First-principles data

Task: estimate the scalar-relativistic r2SCAN result for the isolated neutral Kr–W diatomic system (lowest electronic state found, relative to the separate atoms) (remark: not checked against measurements).
Answer: interaction energy (0.8 Å apart) 556.4 eV, interaction energy (0.9 Å apart) 347.2 eV and interaction energy (1 Å apart) 222.1 eV

Q: What does ωB97M-V/SMD//B3LYP-D4 give for the third transition state in the aqueous cleavage of the Sn-O bond of Sn(OH)3-OIn(OH)2(H2O) (a cluster model of an oxide of In, Ga, Zn or Sn, such as IGZO or ITO) by H2O2 (keeping its O-O bond) (3 further explicit waters, etchant at 1 mol/L, a path on which the metal first binds the new group; at this point: Sn-O breaks)?
A: The Sn-O Wiberg bond order (bond to the leaving group) is 0.05, the intrinsic atomic orbital charge on the central Sn is 1.94 e and the intrinsic atomic orbital charge on the leaving O is -0.91 e.

Q: What does r2SCAN molecular dynamics give for one impact of a neutral 6.8 eV Xe atom on bare (111) face of Pt (incident at 45° from the normal, on a line that passes 0.88 Å from Pt at the top and 1.29 Å from Pt at the top, slab at 0 K) (remark: not checked against measurements; one trajectory, not a mean)?
A: The number of the slab's bonds left broken is 0.00.

Q: What does scalar-relativistic PBE0 give for the isolated neutral Sc–Sn diatomic system (lowest electronic state found, spin-unrestricted) (remark: unlike r2SCAN's)?
A: The net number of unpaired spins (2.4 Å apart) is 3.

Task: estimate the B2GP-PLYP-D3(BJ)//ωB97X-D3(BJ) result for the gas-phase dissociative electron attachment e⁻ + ZrF3(NH2) → ZrF3 + NH2⁻ (remark: not checked against measurements).
Answer: thermochemical threshold energy at 0 K 3.71 eV

Task: estimate the HSE06-D3(BJ)//r2SCAN+rVV10 result for HfCl4 adsorbed on a full inhibitor layer of (3-aminopropyl)triethoxysilane (bound by APTES + H* → SiC7H18NO2* + C2H6O; 1.4 per nm²) on amorphous SiO$_2$ with 4.1 OH/nm² (1.45 nm² cell) (remark: not checked against measurements; one patch of a glass that a learned potential made; the slab has a lower form).
Answer: molecular adsorption energy (negative if bound) -0.88 eV

Q: What does PBEsol ΔSCF on r2SCAN+rVV10 geometries give for a surface In atom (bonded to 3 F and 3 O; 1.8 Å below the surface's top heavy atom) of fluorinated bixbyite In2O3(111), with 10.1 F per nm² (remark: its lab check passed, but had no case like this; one of several forms of this termination; its calibration, in a metal, may not carry over)?
A: The core-level In 3d5/2 binding energy (from the vacuum level, calibrated to one measured line) is 450.47 eV.

Q: What does ωB97M-V//ωB97X-D3(BJ) give for the gas-phase dissociative ionization e⁻ + AlH(NEtMe2) → AlH + NEtMe2⁺ + 2 e⁻ (remark: not checked against measurements)?
A: The thermochemical threshold energy at 0 K is 8.29 eV.